K$_{2}$Mg$_{3}$GeP$_{4}$ in C222 | r²SCAN | ΔE$_{f}$ -0.6 eV per atom
Hf$_{2}$NbRh$_{6}$Zn$_{3}$ in Immm | SOGGA11 | ΔE$_{f}$ -0.7 eV per atom